r2SCAN predicts that Gd3CoAlS7 in P63, no. 173 has a magnetisation μ_0M of 0.47 T.
r2SCAN predicts that Ba3Lu2Zn5O11 in F-43m, no. 216 has an energy above the convex hull of 0.0 meV atom⁻¹, a cohesive energy of 5.07 eV/atom and a density of 6.90 g/cm^3.
r2SCAN gives Sr2AgGa4Al3 in P-4m2 a ħω_p (intraband, unscreened) of 4.65 eV, a lowest principal unscreened plasma frequency of 3.30 eV, a lowest plasmon energy of 12.78 eV, a percentage of solar radiation absorbed by an opaque slab of 40 %, a daylight transmission at 10 nm thickness of 19 % and a hyperbolic bandwidth of 0.00 eV.
r2SCAN+rVV10 gives Ag2MnAlTe4 in I-4 a compression modulus of 47 GPa.
r2SCAN predicts that Y4N2S3 in Pnnm, no. 58 has a VB1–VB2 splitting of 0.00 eV.
r2SCAN+rVV10 gives Sn3Bi in Fm-3m, no. 225 a formation energy of 0.20 eV/atom.
HSE06 gives C11H13N3O3 in P21, no. 4 a calculated smallest valence-to-conduction band separation at the same k-point of 4.02 eV and a calculated band-gap energy (incl. SOC) of 3.83 eV.
r2SCAN gives LaCu2Ga3 in P6/mmm, no. 191 a reflectivity at 450 nm of 55 %, a reflectivity at 550 nm of 60 %, a reflectivity at 633 nm of 65 % and a reflectivity at 650 nm of 66 %.
r2SCAN+U gives FeScIrO6 in P-31c an effective DOS N_v (T = 300 K) of 3.1e+20 cm^-3, an energy separation to the next valence band of the same spin of 0.00 eV and an energy separation between the spin-up and spin-down valence-band maxima of 0.59 eV.
r2SCAN gives MoGa5 in R-3c, no. 167 an average Mo Bader charge of 0.14 e and an average Ga Bader charge of -0.03 e.
r2SCAN+rVV10 gives Mg2HgSe3 in Cc, no. 9 a valence-band hole effective mass at an angle of 10° to the reciprocal axis c* of 0.51 m0, a hole eff. mass (10° from a) of 1.7 m0 and a b-axis hole effective mass of 4.0 m0.
r2SCAN predicts that CaPdIn in P-62m, no. 189 has an electronic DOS at the Fermi energy of 0.59 per eV per atom.
r2SCAN gives LiEu4Ti3O12 in P-1, no. 2 a 5d-projected electron count per Eu site in the occupied bands of 1.1, a centroid of the occupied Eu 5d PDOS (E_F = 0) of -3.90 eV, a 4f-projected electron count per Eu site in the occupied bands of 6.3, a centroid of the occupied Eu 4f PDOS (E_F = 0) of -1.04 eV, a 3d-projected electron count per Ti site in the occupied bands of 2.0 and a centroid of the occupied Ti 3d PDOS (E_F = 0) of -4.46 eV.
r2SCAN gives ScPdGa4 in Cmcm, no. 63 a V/N of 17.0 A^3/atom.
r2SCAN gives ScNbMo14 in Cmmm, no. 65 a V/N of 16.0 A^3/atom.
r2SCAN gives BaTa2F12 in P1 a formation energy of -3.67 eV/atom.
r2SCAN+rVV10 gives La3P2Se in P-3m1, no. 164 a real part of the dielectric function at 633 nm of 8.5 and an ε″(633 nm) of 2.0.
r2SCAN+SOC gives C4H6Ag2F6O7S2 in P-1, no. 2 a r2SCAN-calculated gap including spin-orbit effects of 3.35 eV.
r2SCAN gives La6Zn23Ge in Fm-3m an average La Bader charge of 1.35 e, an average Zn Bader charge of -0.28 e and an average Ge Bader charge of -1.65 e.
r2SCAN predicts that Zn8Ga in I4/mmm, no. 139 has an electronic DOS at the Fermi energy of 0.27 per eV per atom.
r2SCAN gives SrCuAs2 in I4/mmm, no. 139 an ε_2^inter(0.5 eV) of 35, an ε_2^inter(0.75 eV) of 20, an ε_2^inter(1 eV) of 17, an ε_2^inter(1.25 eV) of 7.0, an ε_2^inter(1.5 eV) of 3.6 and an ε_2^inter(2 eV) of 1.8.
HSE06 predicts that Gd3Os2O10 in P-1, no. 2 has a calculated smallest valence-to-conduction band separation at the same k-point of 0.37 eV.
r2SCAN gives YHf5N6 in C2/m a compression modulus of 261 GPa.
HSE06 gives Na3Mn3TaSe8 in R-3m, no. 166 a calculated band gap in one spin channel of 1.70 eV.